First-principles data

compound & system & functional & remark & thermochemical threshold at 0 K [eV] \\
\hline
gas-phase dissociative electron attachment e⁻ + As(vinyl)3 → As(vinyl)2⁻ + C2H3 & - & ωB97M-V//ωB97X-D3(BJ) & not checked against measurements & 1.60 \\
dissociative electron attachment to gas-phase Ga(O)H yielding O⁻ and GaH & - & ωB97M-V//ωB97X-D3(BJ) & not checked against measurements & 2.69 \\
gas-phase dissociative electron attachment e⁻ + AuMe2 → AuMe + CH3⁻ & - & CCSD(T)//ωB97X-D3(BJ) & not checked against measurements & 0.93 \\
gas-phase dissociative electron attachment e⁻ + CH2OMe → OCH3⁻ + CH2 & parent molecule: methoxymethyl radical & CCSD(T)//ωB97X-D3(BJ) & not checked against measurements & 2.60 \\
the gas-phase dissociative ionization e⁻ + IrO2I → IrO2 + I⁺ + 2 e⁻ & - & B2GP-PLYP-D3(BJ)//ωB97X-D3(BJ) & not checked against measurements; includes a large, rough spin-orbit shift & 13.02 \\
fragmentation of gaseous Si(CF$_3$)Cl$_3$ into SiCl$_3$ and CF$_3$⁻ upon electron capture & - & B2GP-PLYP-D3(BJ)//ωB97X-D3(BJ) & not checked against measurements & 1.87 \\
gas-phase EI fragmentation MnOCl + e⁻ → [MnO]⁺ + Cl + 2e⁻ & - & PBE0-D3(BJ)//ωB97X-D3(BJ) & not checked against measurements & 12.35 \\
gas-phase ion-pair formation e⁻ + OiPr → iPr⁺ + O⁻ + e⁻ & parent molecule: isopropoxyl radical & r²SCAN-D4//ωB97X-D3(BJ) & not checked against measurements & 9.85 \\
gas-phase dissociative ionization e⁻ + c-C5F8 → C5F7 (SMILES F[C]1C(F)=C(F)C(F)(F)C1(F)F) + F⁺ + 2 e⁻ & parent molecule: octafluorocyclopentene & PBE0-D3(BJ)//ωB97X-D3(BJ) & - & 21.75 \\
gas-phase dissociative ionization e⁻ + SiH(NEt2)2 → SiH(NEt2)⁺ + NEt2 + 2 e⁻ & - & ωB97M-V//ωB97X-D3(BJ) & not checked against measurements & 9.90 \\
Cl⁻ + ZrCl⁺ ion-pair channel of gas-phase ZrCl$_2$ under electron impact & - & r²SCAN-D4//ωB97X-D3(BJ) & not checked against measurements & 8.38 \\
C$_2$H⁻ formation through loss of neutral CN in DEA to gaseous HC$_3$N & parent molecule: cyanoacetylene & r²SCAN-D4//ωB97X-D3(BJ) & not checked against measurements & 3.70 \\
MoOCl + H⁺ + 2e⁻ channel in the electron ionization of gas-phase Mo(O)HCl & - & B2GP-PLYP-D3(BJ)//ωB97X-D3(BJ) & not checked against measurements & 16.45 \\
the gas-phase dissociative ionization e⁻ + VBr4 → VBr3 + Br⁺ + 2 e⁻ & - & r²SCAN-D4//ωB97X-D3(BJ) & not checked against measurements & 14.69 \\
the gas-phase ion-pair formation e⁻ + InMe(NEtMe) → InMe⁻ + NEtMe⁺ (rearranged) + e⁻ & - & ωB97M-V//ωB97X-D3(BJ) & not checked against measurements & 6.12 \\
the gas-phase dissociative electron attachment e⁻ + VO(OMe)2 → VO(OMe)⁻ + OCH3 & - & r²SCAN-D4//ωB97X-D3(BJ) & not checked against measurements & 3.11 \\